TaSnSe₂ [P6̄m2], (112̄0) surface plane, 6.8 Å film by DFT (PBEsol) → electron work function 4.4 eV
KNaSrCaBr6 [R3] by r2SCAN meta-GGA → Debye temperature from elastic constants 159.2 K
tetragonal silicon disulfide, point defect Ir_Si, 1 in 8 by WC → net spin magnetic moment per cell 1 Bohr magnetons, maximum atom-resolved spin moment 0.399 Bohr magnetons
Ta₅Nb₅C₂N₃ [P3m1], point defect Ge_C (site 1 of 2), 25% Ge by HSE06 hybrid DFT → mean density of states in a window of roughly ±0.4 eV centred on EF 0.359 states/eV per atom